Computed values

Within DFT (r2SCAN), amorphous Si67La25Ti8 oxide (remark: a learned potential made the glass) is found to have a formation energy of -3.146 eV/atom.